[SevenNet-l3i5 (machine-learned potential)] triclinic NbV₃Au₂ in P1̄, No. 2 (remark: doubtful: the cell and its end members may not have kept one structure): energy of mixing from V2Au and Nb2Au in the C2/m structure = -12.96 meV/atom